tetragonal Ru3Rh2Al5 (P4/mmm), -2% equibiaxial strain in (100) by vdW-DF-cx (remark: doubtful: it includes the strain energy of another functional's geometry) → energy relative to the unstrained structure 15.34 meV atom⁻¹
orthorhombic WMo3S8 (Imm2), under uniaxial strain of -1% in the [001] direction by r2SCAN+D3(BJ) → energy relative to the unstrained structure 1.280 meV atom⁻¹, applied uniaxial stress (σ > 0 for tension) -2.247 GPa
YNbO4 (P21), -2.4% biaxial strain in the (100) plane by DFT (PBEsol) → energy relative to the unstrained structure 12.07 meV atom⁻¹, mean in-plane stress (negative in compression) -6.445 GPa
2H-SiC (P63mc), +1.5% biaxial strain in the (10-10) plane by PBEsol+D3(BJ) → energy relative to the unstrained structure 7.281 meV atom⁻¹, mean in-plane stress (negative in compression) 8.107 GPa
monoclinic Ga2Al2GeO8 (C2/m), under uniaxial strain of -1% in the [001] direction by MACE-MPA-0+D3(BJ) (machine-learned potential) → energy relative to the unstrained structure 0.835 meV atom⁻¹, applied uniaxial stress (σ > 0 for tension) -2.548 GPa
In5Al2P2As5 (R3m), +1% uniaxial strain along [0001] by MACE-MPA-0 (machine-learned potential) → energy relative to the unstrained structure 0.776 meV atom⁻¹, applied uniaxial stress (σ > 0 for tension) 0.924 GPa
hexagonal SiO2 (P6522), under uniaxial strain of +0.75% in the [0001] direction by DFT (PBEsol) → energy relative to the unstrained structure 0.235 meV atom⁻¹, applied uniaxial stress (σ > 0 for tension) 0.653 GPa
L11 PtCu, under uniaxial strain of +1% in the [0001] direction by MEAM (force field) → energy relative to the unstrained structure 0.556 meV atom⁻¹, applied uniaxial stress (σ > 0 for tension) 1.295 GPa